Rb₂K₄O [I4/mmm] by r²SCAN => mean ε2 of the transitions between bands from 800 to 2500 nm 3.4, mean absorption of a small sphere in water from 700 to 1350 nm 68.6 μm² per μm³, mean absorption of a small sphere in water from 400 to 700 nm 20.0 μm² per μm³
CdMnIn₄O₈ [F4̄3m] by r2SCANh => net magnetic moment 0.00 μB per atom
MoAs2Te2 [P63/mmc], (0001) surface by r2SCAN+rVV10 => surface energy 0.15 J/m²
(B₃P₄H₁₆)(BF₄) [P1], (101) surface by r2SCAN+rVV10 => surface energy 0.18 J/m²